With RPBE//rev-vdW-DF2, we obtain for the reaction BN(C(CH3)(NCH3))(CH3)* → Me-amd* + B* on Ru(10-15) (Me-amd: N,N'-dimethylacetamidinate) (remark: not checked against measurements) a ΔE of reaction with adsorbates at infinite separation of 0.16 eV.